r²SCAN+rVV10//rev-vdW-DF2 predicts that the elementary step acacH* → acac* + H* on the (100) surface of rhodium (Hacac: acetylacetone (enol), acac: acetylacetonate) (remark: the same calculation in rev-vdW-DF2 missed its lab check) has a reaction barrier measured from the adsorbed reactant of 0.96 eV and a transition-state level on the energy profile, with the gas-phase reactant as zero of -1.66 eV. rev-vdW-DF2 predicts that the surface step Rh(CH$_2$CHCH$_2$)(CO)$_2$(ads) → Rh(CH$_2$CHCH$_2$)(CO)(ads) + CO(ads) on Al/Rh-terminated RhAl(110) with a preadsorbed H coverage of 7.9 nm⁻² (periodic surface cell of 1.01 square nanometres) (remark: this method missed its lab check on clean surfaces' barriers) has a reaction barrier measured from the adsorbed reactant of 0.43 eV, a transition-state level on the energy profile, with the gas-phase reactant as zero of -1.80 eV and a change in transition-state energy from the clean surface, with both energies relative to the gas of 0.87 eV.